Calculated properties

Compound; Space group; System; Theory; Remark; Result
amorphous-phase In2O3; -; mean spectrum of 8 random O atoms, no defects, quench #2, broadening = 1 eV, energy calibrated to expt. ZnO peak; r²SCAN with a full core hole; "not checked against measurements; a learned potential made the glass"; "maximum cross-section σ_max of the 1st of 2 O K-edge absorption peaks 0.92 Mb; absolute height of the 2nd of 2 peaks in the oxygen K-edge absorption spectrum 0.78 Mb"
rupture of the silicon-silicon dimer bond of SiH-Si by the aqueous OH⁻ anion in a model silicon cluster (a nine-atom cage taken from Si(100) and passivated with hydrogen); -; explicit solvation by 3 further H2O, 1 mol dm⁻³ etchant, by an associative mechanism; r²SCAN-D4/SMD//B3LYP-D4; this method missed its lab check; "Gibbs free energy of the reactant complex relative to the separated reactants at 25 °C 30.6 kJ/mol; Gibbs energy of activation Δ‡G for TS1 measured from the isolated reactants (formation of the Si-O bond, 25 °C) 48.5 kJ/mol; Gibbs energy change from the separated reactants to the first intermediate (adduct) at 25 °C 32.3 kJ/mol; Gibbs free energy of TS2 (Si–Si bond cleavage) relative to the separated reactants at 25 °C 44.2 kJ/mol; ΔG of the second intermediate vs. separated reactants (bond broken, new group bound to the center, 25 °C) 7.4 kJ/mol; ΔG(TS3, H transfer) vs. separated reactants at 25 °C 4.9 kJ/mol"
MgO; Fm-3m, cubic; O-site P (P_O), charge +2, spin 1/2, about C2 symmetry, nucleus: O with 6 Mg at 2.09 to 2.20 Å, 2.81 Å from the atom with the most spin, mean of 2 alike; DD-PBE0 on HSE06 geometries; this charge is never the stable one; "¹⁷O A_iso -17.0 MHz; axial component of the ¹⁷O hyperfine tensor, (A∥ − A_iso)/2 -8.23 MHz; nuclear quadrupole coupling constant of ¹⁷O 1.01 MHz; site spin magnetisation (Voronoi-cell integration) 0.049 electrons"
gaseous Cu(acac)(SMe2)⁺; -; doublet, cation of: (acetylacetonato)(dimethyl sulfide)copper; ωB97X-D3(BJ); -; "shortest centre–ligand Cu–O bond distance 1.817 Å; maximum centre-to-ligand Cu–O distance 1.868 Å; interatomic distance d(Cu-S) 2.252 Å; O–Cu–O angle 99 °; min ∠O-Cu-S 100 °; maximum O–Cu–S valence angle 161 °"